DFT results

Task: estimate the PBEsol result for the band of the rock of CH2 bonded to C and N (mixed with the rock of CH3 bonded to C; rock of CH3 bonded to N; the higher in wavenumber of 2 such; one mode per cell) at the reacting site before the step O-H* + (O)2Hf(NEtMe)2* → (O)3Hf(NEtMe)* + HNEtMe (earlier: Hf(NEtMe)4 binds at O-H and loses NEtMe as HNEtMe, then the grafted group loses NEtMe as HNEtMe to another O-H) on amorphous SiO2 with a surface OH density of 4.1 nm⁻² (cell covering 1.5 square nanometres) (remark: such values missed their lab check in r2SCAN+rVV10; one small patch, and a learned potential made the glass).
Answer: harmonic wavenumber 1110 1/cm